Calculated properties

1. B₇ReTb₃ (space group Cmcm): DFT (r2SCAN) field gradient Vzz (Re) -8.44 ×10²¹ V/m², field gradient's asymmetry (Re) 0.27, quadrupole coupling size (Re) 396 MHz, highest NQR line (Re) 117 MHz